V2Be2O7 [#2]
functional: r2SCAN+rVV10
volume: 9 Å3/atom

aluminum monoxycarbide [#122]
functional: r2SCAN meta-GGA
shear modulus G: 89 GPa
Young modulus: 227 GPa

HfGe2O6 [#162]
functional: DFT (PBEsol)
crystallographic density Dx: 7.47 g cm⁻³
energy above the convex hull of competing phases: 28 meV per atom

antimony selenobromide [#160]
functional: r2SCAN+rVV10
magnetic moment: 0.0 Bohr magnetons per atom

La31CaO32Se8S16 [#25]
functional: HSE06 hybrid DFT
theoretical bandgap energy: 1.7 eV

Pt4PdSiSb [#123]
functional: r2SCAN meta-GGA
magnetic moment: 0.0 Bohr magnetons per atom

ZrHfY3RbO9 [#11]
functional: DFT (PBEsol)
magnetic moment: 0.0 Bohr magnetons per atom

Zr6O2N5 [#166]
functional: r2SCAN meta-GGA
magnetic moment: 0.0 Bohr magnetons per atom

ZnCdCa3As2Se2 [#160]
functional: DD-RSH-CAM with spin-orbit coupling
theoretical DD-RSH-CAM minimum direct gap minus fundamental gap: 0.00 eV

Mg2Ba3K2H12 [#166]
functional: r2SCAN meta-GGA
magnetic moment: 0.0 Bohr magnetons per atom

LiB6N4 [#164]
functional: r2SCAN meta-GGA
crystallographic density Dx: 1.91 g cm⁻³
energy above the convex hull of competing phases: 192 meV per atom
cohesive energy (E_coh): 6.14 eV/atom
N(EF): 0.02 per eV per atom

GaNdSrO4 [#14]
functional: r2SCAN meta-GGA
incompressibility: 124 GPa

LiMg4SbTe3 [R3m]
functional: r2SCAN+rVV10
theoretical bandgap energy: 2.2 eV

Al10MgO16 [#160]
functional: r2SCAN meta-GGA
volume: 9 Å3/atom

HfCaN2 [#227]
functional: r2SCAN meta-GGA
shear modulus G: 145 GPa
Young modulus: 345 GPa

Cu2Ag5I8 (100) [#111]
functional: r2SCAN meta-GGA
electron work function: 6.0 eV

AlCo7KAs24 [#146]
functional: r2SCAN meta-GGA
remark: the magnetic order is undecided
magnetic moment: 0.0 Bohr magnetons per atom

Cu2ThSe3 [Cmcm]
functional: r2SCAN meta-GGA
magnetic moment: 0.0 Bohr magnetons per atom

germanium disulfide [#137]
functional: DD-RSH-CAM with spin-orbit coupling
theoretical bandgap energy: 2.8 eV
measured: GeS2 (amorphous): optical gap 3.07 eV (298 K, Tauc gap)

Zr10Hf6LiO29N [#1]
functional: r2SCAN meta-GGA
volume: 12 Å3/atom

Te2Se [#186]
functional: G0W0 with spin-orbit coupling
theoretical bandgap energy: 0.4 eV

Na2SiO3 [Cmc21]
functional: HSE06 hybrid DFT
theoretical minimum direct band gap: 5.99 eV
crystallographic density Dx: 2.62 g cm⁻³
energy above the convex hull of competing phases: -46 meV per atom
measured: density 2.614 g/cm³

LiBa4SbTe3 [P3m1]
functional: optB86b-vdW
volume: 39 Å3/atom

chalcopyrite MgSnAs2 [I-42d]
functional: r2SCAN meta-GGA
shear modulus G: 25 GPa
Young modulus: 65 GPa